Simulation summary

* AuYO₂ (P6₃/mmc, #194), under biaxial strain of +1.5% in the (0001) plane: HSE06@PBE calculated lowest direct band-gap energy E_dir 3.549 eV
* Zn₂Hg₃BeTe₆ (Cm, #8): HSE06@PBE calculated lowest direct band-gap energy E_dir 0.876 eV